crystal  space group  case  method  remark  defect formation enthalpy ΔHf [eV]
Cd1 Ge1 In2 N4  I-42m  neutral point defect Vac_N, 32-atom simulation cell, with respect to the elemental phases  hybrid DFT (HSE06)  doubtful: it includes the strain energy of another functional's geometry  2.15